DFT results

When Co/Si-terminated CoSi(100) with one Co atom 3.0 Å below the surface replaced by S (S relaxes off the site) is calculated with RPBE on rescaled rev-vdW-DF2 geometries (remark: the same calculation in rev-vdW-DF2 missed its lab check on pure metals), the energy of the impurity at this site relative to the same kind of site 4.3 Å deep (negative means more stable here) is -0.88 eV.